PBE0-D3(BJ)//ωB97X-D3(BJ) gives the F-loss channel forming MoHF2⁻ in DEA to gaseous MoHF3 (remark: not checked against measurements) a thermochemical threshold at 0 K of 3.77 eV.

PBE0-D3(BJ)//ωB97X-D3(BJ) gives the electron-impact fragmentation of SnH2I gas into the cation SnHI⁺ and the atomic anion H⁻ (remark: not checked against measurements) a thermochemical threshold at 0 K of 9.62 eV.

ωB97M-V//ωB97X-D3(BJ) gives the gas-phase dissociative ionization e⁻ + VO(OiPr)3 → VO(OiPr)2⁺ + OiPr + 2 e⁻ (remark: not checked against measurements) a thermochemical threshold at 0 K of 11.52 eV.

PBE0-D3(BJ)//ωB97X-D3(BJ) predicts that the gas-phase dissociative ionization e⁻ + HfCl3(SMe) → HfCl2(SMe)⁺ (rearranged) + Cl + 2 e⁻ (remark: not checked against measurements) has a thermochemical threshold at 0 K of 12.41 eV.

PBE0-D3(BJ)//ωB97X-D3(BJ) gives the gas-phase dissociative electron attachment e⁻ + SiCl2(SMe) → SiCl2⁻ + SMe (remark: not checked against measurements) a thermochemical threshold at 0 K of 0.78 eV.

CCSD(T)//ωB97X-D3(BJ) predicts that the gas-phase dissociative ionization e⁻ + ZrCl2(NMe2) → ZrCl(NMe2) + Cl⁺ + 2 e⁻ (remark: not checked against measurements; a ground state's spin is unsure) has a thermochemical threshold at 0 K of 18.39 eV.

ωB97M-V//ωB97X-D3(BJ) predicts that the gas-phase dissociative ionization e⁻ + ZnEt(iPr) → ZnEt + iPr⁺ + 2 e⁻ (remark: not checked against measurements) has a thermochemical threshold at 0 K of 9.83 eV.

r2SCAN-D4//ωB97X-D3(BJ) predicts that the gas-phase dissociative ionization e⁻ + ZrCpMe2 → ZrCpMe + CH3⁺ + 2 e⁻ (remark: not checked against measurements) has a thermochemical threshold at 0 K of 12.92 eV.

B2GP-PLYP-D3(BJ)//ωB97X-D3(BJ) gives the gas-phase dissociative electron attachment e⁻ + C6H5Cl → Ph⁻ + Cl (parent molecule: chlorobenzene) (remark: not checked against measurements) a thermochemical threshold at 0 K of 3.07 eV.

ωB97M-V//ωB97X-D3(BJ) gives dissociative electron ionisation of an isolated PH2Cl molecule into PHCl⁺, atomic hydrogen and 2 outgoing electrons (remark: not checked against measurements) a thermochemical threshold at 0 K of 12.24 eV.

PBE0-D3(BJ)//ωB97X-D3(BJ) predicts that the process CS(g) + e⁻ → C(g) + S⁺(g) + 2e⁻ (remark: not checked against measurements) has a thermochemical threshold at 0 K of 17.61 eV.

ωB97M-V//ωB97X-D3(BJ) predicts that dissociative electron ionisation of an isolated SbFBr2 molecule into SbBr2⁺, atomic fluorine and 2 outgoing electrons (remark: not checked against measurements) has a thermochemical threshold at 0 K of 12.65 eV.